{"formula": "InSn₃", "sg": "Fm3̄m", "xc": "PET-MAD-S 1.6 (machine-learned potential)", "remark": "doubtful: the cell and its end members may not have kept one structure", "ΔH_mix from the Im3̄m end members In and Sn [meV per atom]": -5.531}